Q: What does GGA-PBEsol give for Au self-diffusion along the Σ5 (001) twist grain boundary in fcc Au (remark: the same calculation in r2SCAN missed its lab check)?
A: The formation energy of the Au vacancy is 0.51 eV.